DFT results

compound, symmetry, case, functional, median energy of optical excitations [eV], energy difference ΔE with respect to the unstrained lattice [meV per atom], avg. in-plane stress (+ = tension) [GPa]
CdAs2 (cadmium arsenide), #98, -1% equibiaxial strain in (110), r2SCAN, 3.374, 1.976, -1.120